First-principles data

formula  symmetry  method  result
ZnMg₂F₆  P4₂/mnm, No. 136  r²SCAN  calculated density 3.80 g cm⁻³; energy above the convex hull of competing phases 1 meV per atom; cohesive energy Ec 4.55 eV atom⁻¹
Pd₈Rh₉Mn₄Mg₁₂Ca₂  P3̄m1, No. 164  r²SCAN  highest magnetic moment on any atom 3.92 μB; μ_0M_s 0.00 T; magnitude of the spin polarization at the Fermi level 0.00 %; energetic preference for ferromagnetism over the lowest-lying alternative ordering -33 meV per magnetic atom
Hf₃CsN₄  R3̄m, No. 166  r²SCAN  calculated band gap 0.0 eV
AgPt  P4/mmm, No. 123  r²SCAN  calculated density 15.55 g cm⁻³; cohesive energy Ec 4.24 eV atom⁻¹; DOS at EF 0.511 per eV per atom
HfNiGe  F-43m  the study of doping limits (r2SCAN+rVV10, against HSE06's band edges)  p-type doping limit above the VBM -0.54 eV; n-type doping limit below the conduction band minimum -0.99 eV
TiHf₃O₆  Cmm2, No. 35  r²SCAN  magnetization M 0.0 μB per atom
LaSr₃SbTe₂Se  R3m, No. 160  r2SCAN+rVV10  formation energy from the elements -1.9 eV atom⁻¹
SnFeV  F4̄3m, No. 216  r²SCAN  modulus of elasticity in shear 51 GPa; Young's modulus (Y) 129 GPa